DFT results

Crystal, Space group, Method, Remark, Result
Y2HfO5, Cmcm, DFT-HSE06, -, optical dielectric constant 3.37; real part of the refractive index 1.84; double refraction 0.041; reflectivity below the band gap 0.087; electronic dipole polarizability 13.1 Å³ per formula unit
LiSmP4O12, C2/c, DFT-HSE06, -, optical dielectric constant 2.54; real part of the refractive index 1.59; double refraction 0.015; reflectivity below the band gap 0.052; electronic dipole polarizability 18.3 Å³ per formula unit
Mg2NiO4, Imma, r2SCAN+U, -, optical dielectric constant 5.40; phonon contribution to the static permittivity 4.42; real part of the refractive index 2.32; double refraction 0.630; reflectivity below the band gap 0.159; electronic dipole polarizability 9.96 Å³ per formula unit
YScN2, R-3m, DFT-r2SCAN, -, optical dielectric constant 10.0; phonon contribution to the static permittivity 54.5; real part of the refractive index 3.17; double refraction 0.029; reflectivity below the band gap 0.271; electronic dipole polarizability 9.32 Å³ per formula unit
Fe2SeS, P4mm, DFT-HSE06, -, optical dielectric constant 11.5; real part of the refractive index 3.39; double refraction 1.672; reflectivity below the band gap 0.296; electronic dipole polarizability 14.6 Å³ per formula unit
NASICON-type CsZr2(PO4)3, -, DFT-HSE06, -, optical dielectric constant 2.86; real part of the refractive index 1.69; double refraction 0.042; reflectivity below the band gap 0.066; electronic dipole polarizability 24.6 Å³ per formula unit
CuTaF6, I4/m, DFT-r2SCAN, has imaginary modes, "optical dielectric constant 3.32; real part of the refractive index 1.82; double refraction 0.147; reflectivity below the band gap 0.085; electronic dipole polarizability 13.5 Å³ per formula unit; ω_LO,max 634 cm⁻¹"
Mg5Te4Se, P3m1, DFT-HSE06, -, optical dielectric constant 4.85; real part of the refractive index 2.20; double refraction 0.034; reflectivity below the band gap 0.141; electronic dipole polarizability 42.8 Å³ per formula unit
CaMg6VO8, P4/mmm, DFT-HSE06, -, optical dielectric constant 3.35; real part of the refractive index 1.83; double refraction 0.049; reflectivity below the band gap 0.086; electronic dipole polarizability 16.9 Å³ per formula unit
Y2GeMoO8, I-4, DFT-HSE06, -, optical dielectric constant 4.11; real part of the refractive index 2.03; double refraction 0.071; reflectivity below the band gap 0.115; electronic dipole polarizability 17.4 Å³ per formula unit
K4GeO4, P-1, DFT-r2SCAN, -, optical dielectric constant 2.59; phonon contribution to the static permittivity 4.86; real part of the refractive index 1.61; double refraction 0.013; reflectivity below the band gap 0.055; electronic dipole polarizability 13.6 Å³ per formula unit
CoGeF6, R-3, r2SCAN+U and HSE06, -, optical dielectric constant 2.19; phonon contribution to the static permittivity 3.03; real part of the refractive index 1.48; double refraction 0.008; reflectivity below the band gap 0.038; electronic dipole polarizability 6.45 Å³ per formula unit
SrS2O6, R3, DFT-HSE06, -, optical dielectric constant 2.13; real part of the refractive index 1.46; double refraction 0.012; reflectivity below the band gap 0.035; electronic dipole polarizability 10.8 Å³ per formula unit
MnFeS2, P-4m2, DFT-HSE06, -, optical dielectric constant 6.48; real part of the refractive index 2.55; double refraction 0.509; reflectivity below the band gap 0.190; electronic dipole polarizability 11.7 Å³ per formula unit
Ca3SbP, Pmmn, DFT-HSE06, -, optical dielectric constant 7.97; real part of the refractive index 2.82; double refraction 0.091; reflectivity below the band gap 0.227; electronic dipole polarizability 23.8 Å³ per formula unit
In2AlSb3, I-4m2, DFT-HSE06, -, optical dielectric constant 12.1; real part of the refractive index 3.48; double refraction 0.009; reflectivity below the band gap 0.306; electronic dipole polarizability 36.9 Å³ per formula unit